Simulation summary

Calculations on ScInNb₂S₈ [P2, no. 3] with r2SCAN meta-GGA yield a cell volume per atom of 21.5 Å3/atom.
With vdW-DF3-opt1, we obtain for WV2C2 [R-3m] a heat of formation of -0.31 eV per atom.